First-principles data

MACE-MPA-0+D3(BJ) (machine-learned potential) run on 2H-SiC (P63mc), (10-10) surface, 10.7 Å film, hydrogen-capped finished: surface energy γ relative to the bulk crystal and gas-phase H2 = -0.077 J/m2
PBE run on diamond-cubic germanium (Fd-3m), (111) surface, 10.0 Å film, hydrogen-capped finished: surface energy γ relative to the bulk crystal and gas-phase H2 = 0.294 J/m2
LDA run on 2H-silicon, (10-10) surface, 10.0 Å film, hydrogen-capped (remark: doubtful: it includes the strain energy of another functional's geometry) finished: surface energy γ relative to the bulk crystal and gas-phase H2 = 0.011 J/m2
MACE-MPA-0 (machine-learned potential) run on α-tin, (110) surface, 4.7 Å film, hydrogen-capped finished: surface energy γ relative to the bulk crystal and gas-phase H2 = 0.378 J/m2
PBEsol run on SnGe (F-43m), (110) surface, 11.0 Å film, hydrogen-capped (remark: doubtful: it includes the strain energy of another functional's geometry) finished: surface energy γ relative to the bulk crystal and gas-phase H2 = 0.324 J/m2
PBE run on ordered Sn0.2Ge0.8 (C2/m), (100) surface, 6.1 Å film, hydrogen-capped finished: surface energy γ relative to the bulk crystal and gas-phase H2 = 0.375 J/m2
PET-OMAD-S (machine-learned potential) run on SnSi2Ge3 (P3m1), (11-20) surface, 6.2 Å film, hydrogen-capped finished: surface energy γ relative to the bulk crystal and gas-phase H2 = 0.215 J/m2
r2SCAN run on ordered Si0.5Sn0.5 (Imm2), (100) surface, 8.4 Å film, hydrogen-capped finished: surface energy γ relative to the bulk crystal and gas-phase H2 = 0.197 J/m2
r2SCAN run on zinc-blende SiGe (F-43m), (110) surface, 7.9 Å film, hydrogen-capped finished: surface energy γ relative to the bulk crystal and gas-phase H2 = 0.229 J/m2
optB88-vdW run on GeSi5 (P3m1), (11-20) surface, 7.8 Å film, hydrogen-capped (remark: doubtful: it includes the strain energy of another functional's geometry) finished: surface energy γ relative to the bulk crystal and gas-phase H2 = 0.192 J/m2
LDA run on ordered Sn0.25Ge0.75 (P-3m1), (10-10) surface, 14.4 Å film, hydrogen-capped (remark: doubtful: it includes the strain energy of another functional's geometry) finished: surface energy γ relative to the bulk crystal and gas-phase H2 = 0.158 J/m2
r2SCAN run on SnGeSi4 (Imm2), (010) surface, 8.1 Å film, hydrogen-capped (remark: doubtful: it includes the strain energy of another functional's geometry) finished: surface energy γ relative to the bulk crystal and gas-phase H2 = 0.184 J/m2
PBEsol run on cubic diamond (carbon), (110) surface, 16.4 Å film, hydrogen-capped (remark: doubtful: it includes the strain energy of another functional's geometry) finished: surface energy γ relative to the bulk crystal and gas-phase H2 = -0.804 J/m2
r2SCAN run on Sn2GeSi (R3m), (11-20) surface, 6.4 Å film, hydrogen-capped (remark: doubtful: it includes the strain energy of another functional's geometry) finished: surface energy γ relative to the bulk crystal and gas-phase H2 = 0.156 J/m2
PBE run on GeSi3 (P3m1), (11-20) surface, 7.7 Å film, hydrogen-capped (remark: doubtful: it includes the strain energy of another functional's geometry) finished: surface energy γ relative to the bulk crystal and gas-phase H2 = 0.181 J/m2
rSCAN run on ordered Ge0.2Si0.8 (C2/m), (100) surface, 11.3 Å film, hydrogen-capped (remark: doubtful: it includes the strain energy of another functional's geometry) finished: surface energy γ relative to the bulk crystal and gas-phase H2 = 0.236 J/m2
PET-MAD-S 1.6 (machine-learned potential) run on ordered Sn0.25Si0.75 (Fmm2), (010) surface, 9.6 Å film, hydrogen-capped finished: surface energy γ relative to the bulk crystal and gas-phase H2 = 0.386 J/m2
PBEsol run on Sn2SiGe3 (Imm2), (100) surface, 8.3 Å film, hydrogen-capped finished: surface energy γ relative to the bulk crystal and gas-phase H2 = 0.338 J/m2
r²SCAN+rVV10 run on Si5C (I-4m2), (100) surface, 3.6 Å film, hydrogen-capped finished: surface energy γ relative to the bulk crystal and gas-phase H2 = -0.088 J/m2